DFT results

Task: estimate the HSE06 ΔSCF on r2SCAN+rVV10 geometries result for an O atom (bonded to C; O-C 1.16 Å) of intact adsorbed dicobalt hexacarbonyl tert-butylacetylene on pristine p(2×2)-reconstructed Ge(100) with buckled dimers (θ = 0.78 nm⁻²) (remark: not checked against measurements; partly dissociated, with a bond stretched by over 18%).
Answer: core-level O 1s binding-energy shift (relative to O bonded to C in gaseous CCTBA) -2.43 eV

Q: What does PBEsol ΔSCF on HSE06 geometries give for an O atom (bonded to 1 Ga at 1.89 Å and 2 In at 2.06 to 2.12 Å; 4.4 Å from the defect's centre; 4.4 Å into the amorphous InGaZnO4 from the interface) at C on O's site with added H (charge +5; 2.7 Å into the amorphous InGaZnO4 from the interface) in a stack of bilayer of a-Al2O3 on top of a-InGaZnO4 (remark: atoms' shifts narrowly missed their lab check; one small model of the interface; includes a wider rearrangement of the stack; atoms move off their sites)?
A: The EB(O 1s, with defect) − EB(O 1s, same atom without defect) is 0.75 eV, the O 1s chemical shift due to initial-state effects, relative to the same atom in the defect-free system is 0.76 eV and the screening part of the defect-induced O 1s core-level shift (same atom, with vs. without the defect) is -0.01 eV.

Task: estimate the RPBE ΔSCF on r2SCAN+rVV10 geometries result for an O atom (in C5H7CuO2; bonded to C, and to Al of the surface) of the adsorbed product of the step Cu(acac)2 → Cu(acac)* + acac* on clean Al(111) (θ = 0.91 nm⁻²) (remark: not checked against measurements; the product may have lower forms).
Answer: shift in O 1s core ionisation energy (binding energy plus adsorbate-free surface work function) relative to oxygen attached to 2 H in H2O gas -4.05 eV

Q: What does HSE06 ΔSCF on r2SCAN+rVV10 geometries give for an O atom (in C5H6F3O2; bonded to H and C; donating an H bond to O) of reacted trifluoroacetylacetone (enol) (turned into C5H6F3O2 (with H from the slab, on Si)) on hydrogen-passivated Si(100)-2×1 surface with a single H on every dimer atom (θ = 0.85 nm⁻²) (remark: not checked against measurements; other products may be lower)?
A: The core-level O 1s binding-energy shift (relative to O bonded to H and C in gaseous Htfac) is -1.97 eV.